Simulation summary

We ran r2SCAN+U on SrMn3As3O12 (space group Imma, orthorhombic) and found that its 2p orbital population per O atom (occupied states) is 5.1 and its occupied O 2p band center relative to the valence band maximum is -3.89 eV.
When CoPdAu (space group P4/nmm) is calculated with r2SCAN, the magnitude of the Co spin magnetic moment with spin-orbit coupling is 2.15 Bohr magnetons and the net spin magnetic moment including spin–orbit interaction is 2.15 μB per formula unit.
We ran r2SCAN on Cu5Zn (space group Cmmm) and found that its electronic DOS at the Fermi energy is 0.28 per eV per atom.
We ran r2SCAN on Sc2RhPt (space group P4/mmm) and found that its 3d orbital population per Sc atom (occupied states) is 1.8, its E_F-referenced center of mass of the occupied Sc 3d partial DOS is -2.96 eV, its 4d orbital population per Rh atom (occupied states) is 8.5, its E_F-referenced center of mass of the occupied Rh 4d partial DOS is -2.97 eV, its 5d orbital population per Pt atom (occupied states) is 9.0 and its E_F-referenced center of mass of the occupied Pt 5d partial DOS is -3.92 eV.
We ran r2SCAN+rVV10 shifted to the HSE06 gap on PdTeBr2 (space group P-1, triclinic) and found that its refractive index n (λ → ∞) is 3.33, its ε_∞ is 11.1, its refractive index at a wavelength of 589 nm is 4.52, its zero-frequency electronic birefringence Δn(0) is 0.643, its optical anisotropy Δn (589 nm) is 1.244 and its optical absorption edge at 1 μm⁻¹ (direct transitions only) is 1.60 eV.
When Na3Lu(CO3)3 (space group Ama2) is calculated with r2SCAN, the nearest-neighbour C–O distance is 1.27 Å, the nearest-neighbour Na–O distance is 2.27 Å and the nearest-neighbour Lu–O distance is 2.33 Å.
When AlAg2 (space group Pnma, orthorhombic) is calculated with r2SCAN, the ratio of absorption cross-section to particle volume for a small sphere suspended in water at wavelengths of 400 to 700 nm is 17 μm²/μm³ and the ratio of absorption cross-section to particle volume for a small sphere suspended in water at wavelengths of 700 to 1350 nm is 3.6 μm²/μm³.
When La8As3SeS4 (space group R-3m, rhombohedral) is calculated with r2SCAN+rVV10, the electronic DOS at the Fermi energy is 0.34 per eV per atom.
We ran r2SCAN+U on FeZnRb6O5 (space group Cm, monoclinic) and found that its nearest-neighbour Fe–O distance is 1.86 Å, its nearest-neighbour Zn–O distance is 1.87 Å and its nearest-neighbour Rb–O distance is 2.72 Å.
We ran r2SCAN on GaRu3Ti2 (space group P4/mmm, tetragonal) and found that its interband ε_2 at 0.5 eV is 14, its interband ε_2 at 0.75 eV is 7.5, its interband ε_2 at 1 eV is 9.5, its interband ε_2 at 1.25 eV is 7.3, its interband ε_2 at 1.5 eV is 15 and its interband ε_2 at 2 eV is 25.
When SnPd5Si (space group P4/mmm, tetragonal) is calculated with r2SCAN, the average Bader charge of Pd is -0.36 e, the average Bader charge of Sn is 0.84 e and the average Bader charge of Si is 0.95 e.
We ran r2SCAN on Ga3MgSr2 (space group Fmmm, orthorhombic) and found that its 4s orbital population per Ga atom (occupied states) is 1.3, its E_F-referenced center of mass of the occupied Ga 4s partial DOS is -6.19 eV, its 4p orbital population per Ga atom (occupied states) is 2.8 and its E_F-referenced center of mass of the occupied Ga 4p partial DOS is -1.87 eV.